SevenNet-l3i5 (machine-learned potential) predicts that orthorhombic lanthanum gallate [Pnma] (remark: doubtful: the cell and its end members may not have kept one structure) has an energy relative to the composition-weighted average of La2O3 and Ga2O3 in their Pbcn forms of -99.80 meV/atom.